Calculated properties

Sr2Y2Au2Se3S3 (Pm) by PET-OMAD-S (machine-learned potential) => bulk modulus 50 GPa